- tetragonal CuBaGe₃ [No. 107]: DFT-r2SCAN density of states within about 0.4 eV of the Fermi level 0.254 states/eV per atom
- orthorhombic InPd₂Ag₄Sb [No. 71]: r2SCAN+SOC density of states within about 0.4 eV of the Fermi level 0.358 states/eV per atom